Simulation summary

| Compound | Space group | Case | Method | Remark | Result |
|---|---|---|---|---|---|
| Au5Ag4In6 | Cm | Ge substituting for In (site 1 of 6), 1 in 18 | DFT (r2SCAN) | - | density of states within about 0.4 eV of the Fermi level 0.340 states/eV per atom |
| W2TiMoTe8 | P-6m2 | neutral Te interstitial, 36-atom cell | r²SCAN+rVV10+SOC | doubtful: the cells may differ in a second way, such as a distortion that only some of them made, so their differences needn't come from the stated change | density of states within about 0.4 eV of the Fermi level 0.232 states/eV per atom |
| Y2ZrCo2 | Immm | - | vdW-DF-C09 | - | density of states within about 0.2 eV of the Fermi level 0.887 states/eV per atom |
| Pd5Au | C2/m | (010) surface, 4.1 Å film | hybrid DFT (HSE06) | doubtful: it includes the strain energy of another functional's geometry | surface energy 1.5 J/m² |
| Tl3In2I5 | C2/m, No. 12 | neutral I(i) defect, 30 atoms per supercell, pure elements as reference | DFT (r2SCAN) | - | defect formation energy 0.4 eV |
| Sr2Pd4P3 | I-4m2, No. 119 | - | HSE12 | - | density of states within about 0.4 eV of the Fermi level 0.258 states/eV per atom |
| Ba2BiTaO6 | R-3 | Sn substituting for Ta, 1 in 4 | DFT (r2SCAN) | - | lattice constant a 6.079 Å; lattice constant c 14.73 Å; mean distance from the doped site to its 6 nearest neighbours 2.066 Å; change in volume per atom -0.403 % |
| CoIn(10-10) surface | P6/mmm, No. 191 | 10.4 Å slab | hybrid DFT (HSE06) | - | density of states within about 0.2 eV of the Fermi level 0.301 states/eV per atom; largest spin moment on one atom 1.913 μB |
| cesium dibromoiodide(11-20) surface | R-3m, No. 166 | 12.8 Å slab | DFT (r2SCAN) | - | ionization potential 6.1 eV |
| β-tellurium monoiodide | C2/m, No. 12 | - | rVV10 | - | mean electron mass 0.29 electron masses |
| Ti2GaN | - | (11-20) film, about 9 Å thick (on the ordered crystal's own axes) | DFT-LDA | - | density of states within about 0.2 eV of the Fermi level 0.606 states/eV per atom |
| Ta3Ga2N(001) surface | P4132, No. 213 | 5.2 Å slab | r²SCAN+rVV10 | - | work function 3.9 eV |